First-principles data

GLLB-SC run on BaAg2SiO3Se in Cmm2, no. 35, -2% biaxial strain in the (100) plane finished: calculated band gap = 1.19 eV
HSE run on Mg2BeCd3Se6 in P3m1 finished: calculated band gap = 2.01 eV
r²SCAN run on Ti2W2Cu3 in P3m1, on the lattice of Ta2Ti2Cu3 finished: average nearest-neighbor distance = 2.509 angstrom, average distance from the W site to the atoms in its nearest-neighbour shell = 2.892 angstrom
r2SCAN+SOC run on titanium in Fd-3m, no. 227 finished: DOS near E_F (about ±0.2 eV) = 0.854 states/eV per atom, maximum site-projected spin moment = 0.976 μB, max. abs. orbital moment on a single atom = 0.013 μB
GGA-PBEsol run on BaSrZn2 in R3m, no. 160 finished: elastic stiffness coefficient c13 = 9.69 GPa, elastic stiffness coefficient c33 = 18.20 GPa, elastic stiffness coefficient c44 = 4.50 GPa, Poisson's ratio (Voigt–Reuss–Hill average) = 0.301, polycrystalline longitudinal elastic wave velocity v_l = 2.543 km s⁻¹, transverse sound velocity v_t of the polycrystalline aggregate = 1.356 km s⁻¹
HSE run on CaSb in P63/mmc, +3% biaxial strain in the (0001) plane finished: V/N = 34.2 Å^3/atom
HSE12 run on CrMnCo4Al2 in R-3m, no. 166 finished: net magnetization = 1.41 μB/atom
DFT-LDA run on B4P3As in Amm2, no. 38 finished: hole effective mass (harmonic mean over directions) = 0.275 m0
r²SCAN run on Ag9Cu in P4/m, no. 83, -3% biaxial strain in the (100) plane finished: V/N = 16.4 Å^3/atom
r²SCAN run on lead metastannate in I4/mcm, no. 140, -0.75% biaxial strain in the (001) plane finished: elastic strain energy = 1.482 meV/atom, average of the two in-plane principal stresses (tension taken as positive) = -2.050 GPa
MACE-MPA-0 (machine-learned potential) run on NiWSb2 in P6_3/mmc, no. 194 finished: elastic stiffness coefficient c44 = 85.02 GPa, Poisson's ratio (Voigt–Reuss–Hill average) = 0.340, polycrystalline longitudinal elastic wave velocity v_l = 4.071 km s⁻¹, transverse sound velocity v_t of the polycrystalline aggregate = 2.004 km s⁻¹, Debye temperature Θ_D from the average sound velocity = 250.3 K
MACE-MPA-0 (machine-learned potential) run on Sr2NiCu in P6_3/mmc, no. 194 finished: Hill-averaged shear modulus G_H = 12.99 GPa, aggregate Young's modulus Y (VRH) = 33.50 GPa, elastic stiffness coefficient c11 = 58.31 GPa, elastic stiffness coefficient c12 = 21.22 GPa, elastic stiffness coefficient c13 = 10.78 GPa, elastic stiffness coefficient c33 = 42.14 GPa
r2SCAN+D3(BJ) run on C18H12Br4 in P-1, no. 2 (remark: doubtful) finished: electron effective mass m* = 0.65 m0
HSE run on ScBi3Ti2O9 in C2/m, no. 12 (remark: doubtful) finished: calculated band gap = 0.31 eV
GGA-PBEsol run on Ti8Ir in I4/mmm, no. 139, at 12 GPa finished: V/N = 14.7 Å^3/atom
HSE run on Ba4Al6O12Te in I-43m, no. 217 finished: V/N = 19.2 Å^3/atom